formula & symmetry & system & functional & remark & result \\
\hline
C₃Hf₄N & #166 & under biaxial strain of +0.5% in the (0001) plane & PET-OMAD-S (machine-learned potential) & - & atomic volume 12.1 A^3/atom \\
GeSi₃Sn & #160 & under biaxial strain of +1% in the (0001) plane & MACE-MPA-0 (machine-learned potential) & - & total energy per atom referenced to zero strain 1.962 meV/atom; direction-averaged in-plane stress σ_ip (positive for tension) 1.312 GPa \\
AsGa₂P & #156 & - & PET-OMAD-S+D3(BJ) (machine-learned potential) & - & atomic volume 20.7 A^3/atom \\
GaIMnTe₂ & #10 & - & PET-OMat-S (machine-learned potential) & - & heat of formation -0.08 eV/atom \\
AsLi₂PS₆ & #8 & under biaxial strain of +3% in the (100) plane & PBE+SOC & doubtful & hole effective mass (harmonic mean over directions) 1.145 m0 \\
BaO₃Ta & #221 & -3% biaxial strain parallel to (001), zero out-of-plane strain & PBEsol & - & mean density of states in a window of roughly ±0.2 eV centred on E_F 0.210 states/eV per atom; total energy per atom referenced to zero strain 42.15 meV/atom; direction-averaged in-plane stress σ_ip (positive for tension) -17.64 GPa \\
Bi₃GaO₆ & #146 & - & PBE & - & atomic volume 15.2 A^3/atom \\
GdPt₂Sn₂Y & #160 & in the GdYPt₂Bi₂ lattice & HSE06 & - & highest spin magnetic moment among all atomic sites 6.984 μB \\
Hf₂S₈TiZr & #111 & 5 GPa & HSE06 & - & calculated E_gap 1.45 eV \\
InPd₂Sc & #225 & in the ScAg₂In lattice & PBE & - & elastic tensor component C44 39.35 GPa; isotropically averaged Drude plasma energy 5.426 eV; directionally averaged resistivity–mean free path product 10.73 10⁻¹⁶ Ω m²; Hill-averaged Poisson ratio 0.330; longitudinal sound velocity v_l (polycrystalline) 3.716 km/s; polycrystalline transverse sound velocity 1.871 km/s \\
Ge7Si5 & Cm & - & PBEsol & - & minimum distance from Ge to its nearest neighbors 2.395 Å; longest Ge bond length in the first coordination shell 2.466 Å \\
SeTeZr & - & free-standing 2D crystal, in-plane strain: +3%, biaxial & r²SCAN & - & total energy per atom referenced to zero strain 14.93 meV/atom; mean in-plane stress (σ_xx + σ_yy)/2 (negative in compression) 1.879 N/m \\